Simulation summary

PdPt3Ge2Si2 (space group Pm)
functional: PBE
remark: doubtful: it includes the strain energy of another functional's geometry
alloy formation enthalpy from the Pm parent compounds Pt2GeSi and Pd2GeSi: -1.634 meV/atom

IrCo2Ni, film with its surfaces parallel to the (100) planes, film thickness ca. 10 Å, Miller indices {100} referred to the underlying tetragonal lattice
functional: RPBE
WF: 4.20 eV